Computed values

rutile iridium(IV) oxide, (100) surface plane, thickness t = 11.4 Å / LDA / work function: 6.50 eV
tetragonal Fe2TeO6 (iron(III) tellurate) in P42/mnm, tetragonal, (001) surface plane, thickness t = 13.4 Å / GGA-PBE (remark: not the ground state) / work function: 5.36 eV